Computed values

rVV10 run on monoclinic V2MoTe6 (space group #12) (remark: doubtful) finished: DOS near EF (about ±0.2 eV) = 0.436 states/eV per atom
GGA-PBEsol run on La2Al3Ge (space group P-6m2) finished: DOS near EF (about ±0.2 eV) = 0.462 states/eV per atom, free-carrier plasma energy averaged over all directions = 3.533 eV, Drude ħω_p (ab-plane component) = 3.755 eV, ωp ∥ c = 3.043 eV, ρ0λ averaged over transport directions = 20.45 10⁻¹⁶ Ω m², ρ0λ within the basal plane = 18.43 10⁻¹⁶ Ω m²
r2SCAN meta-GGA run on tetragonal HfNi2Si2 (space group #139), at 10 GPa finished: DOS near EF (about ±0.2 eV) = 0.492 states/eV per atom
DFT-LDA run on rhombohedral AlZn3 (space group #166), -1.5% biaxial strain in the (0001) plane finished: DOS near EF (about ±0.2 eV) = 0.296 states/eV per atom
GGA-PBEsol run on C11b Cr2Al (space group #139), +0.8% biaxial strain in the (110) plane finished: DOS near EF (about ±0.2 eV) = 0.863 states/eV per atom, avg. Fermi velocity vF = 2.704 10⁵ m/s, strain energy = 1.896 meV atom⁻¹, mean biaxial stress (tension positive) = 3.059 GPa
OFR2 run on B8 AlP, at 4 GPa finished: DOS near EF (about ±0.2 eV) = 0.144 states/eV per atom
rMS-RPBEl run on MgY2Co2 (space group Immm), at 1.5 GPa finished: DOS near EF (about ±0.2 eV) = 0.533 states/eV per atom
r2SCAN meta-GGA run on CoNiCuAl3 (space group P3m1), -0.8% biaxial strain in the (11-20) plane finished: DOS near EF (about ±0.2 eV) = 0.394 states/eV per atom, free-carrier plasma energy averaged over all directions = 4.989 eV, ρ0λ averaged over transport directions = 12.05 10⁻¹⁶ Ω m², strain energy = 1.703 meV atom⁻¹, mean biaxial stress (tension positive) = -2.890 GPa
HSE06 hybrid DFT run on orthorhombic ordered Ta0.25Nb0.75 (space group #63) finished: DOS near EF (about ±0.2 eV) = 1.101 states/eV per atom
r2SCAN meta-GGA run on orthorhombic La2InGa3Al4 (space group #38), -1.6% uniaxial strain along [001] finished: DOS near EF (about ±0.2 eV) = 0.491 states/eV per atom, strain energy = 1.231 meV atom⁻¹, uniaxial normal stress (compression negative) = -1.114 GPa
WC run on tetragonal NiPtAl2 (space group #123) finished: DOS near EF (about ±0.2 eV) = 0.417 states/eV per atom, avg. Fermi velocity vF = 6.628 10⁵ m/s
HSE06 hybrid DFT run on orthorhombic CaPd2 (space group #74) finished: DOS near EF (about ±0.2 eV) = 0.373 states/eV per atom
HSEsol+SOC run on tetragonal Ca2Ag3La (space group #123), on the lattice of Ca2Mg3La finished: DOS near EF (about ±0.2 eV) = 0.595 states/eV per atom
rVV10 run on monoclinic Zr2TiSe4Te2 (space group #12) finished: DOS near EF (about ±0.2 eV) = 0.293 states/eV per atom, Hill-averaged shear modulus GH = 18.82 GPa, Hill-averaged Young's modulus = 46.92 GPa, polycrystalline Poisson's ratio ν (Hill average) = 0.246
HSE06 hybrid DFT run on NiAs-type TiS, -0.8% biaxial strain in the (10-10) plane (remark: doubtful: the average over energy may be far from the value at the Fermi level itself, and can even change the other way) finished: DOS near EF (about ±0.2 eV) = 0.345 states/eV per atom
r2SCAN+SOC run on tetragonal Pd8Te (space group #139), -1% uniaxial strain along [001] finished: DOS near EF (about ±0.2 eV) = 0.964 states/eV per atom
optB86b-vdW run on MoWAl4 (space group Cmmm) finished: DOS near EF (about ±0.2 eV) = 0.858 states/eV per atom
HISS run on trigonal TaWSiC3 (space group #156) finished: DOS near EF (about ±0.2 eV) = 0.232 states/eV per atom
BEEF-vdW run on Sn6SiC (space group P3m1), +1.5% biaxial strain in the (0001) plane finished: DOS near EF (about ±0.2 eV) = 0.301 states/eV per atom, strain energy = 3.114 meV atom⁻¹, mean biaxial stress (tension positive) = 1.174 GPa
r2SCAN+rVV10 run on YZr2B6 (space group P6/mmm) finished: DOS near EF (about ±0.2 eV) = 0.166 states/eV per atom
HISS+SOC run on tetragonal TaMo7 (space group #123) finished: DOS near EF (about ±0.2 eV) = 0.427 states/eV per atom
GGA-PBEsol run on AlB2-type YB2 (space group P6/mmm) finished: DOS near EF (about ±0.2 eV) = 0.329 states/eV per atom, avg. Fermi velocity vF = 6.012 10⁵ m/s
AM05 run on WC-type NbN (space group #187), -3% uniaxial strain along [11-20], other dimensions held finished: DOS near EF (about ±0.2 eV) = 0.110 states/eV per atom, strain energy = 19.21 meV atom⁻¹, uniaxial normal stress (compression negative) = -20.17 GPa
r2SCAN meta-GGA run on rhombohedral VW2N3 (space group #155) finished: DOS near EF (about ±0.2 eV) = 0.518 states/eV per atom, free-carrier plasma energy averaged over all directions = 6.261 eV, Drude ħω_p (ab-plane component) = 6.093 eV, ωp ∥ c = 6.584 eV, ρ0λ averaged over transport directions = 6.712 10⁻¹⁶ Ω m², ρ0λ within the basal plane = 7.078 10⁻¹⁶ Ω m²